YSc2Ag3 [P4/mmm, No. 123] / r2SCAN (remark: metallic, and in good metals electrons carry most of the heat) / bulk over shear modulus: 2.66 / longitudinal sound speed: 4.35 km/s / transverse sound speed: 2.18 km/s / mean sound speed: 2.44 km/s / Debye temperature: 263 K / minimum lattice thermal conductivity: 0.63 W/(m K)
La4B2N5 [C2/m, No. 12] / r2SCAN / interband ε2 (3 eV): 4.8 / interband ε2 (5 eV): 6.7
Na2CaSbH [P4/mmm, No. 123] / r2SCAN / mean electron mass: 0.47 m_e
LaGaAl2 [Cmcm] / r2SCAN / unscreened plasma energy of free electrons: 3.69 eV / least unscreened plasma energy over polarisations: 2.76 eV / lowest plasmon: 13.35 eV / plasmonic quality −ε1/ε2 at 633 nm: 0.26 / sunlight absorbed by an opaque piece: 38 % / daylight through a 10 nm film: 18 %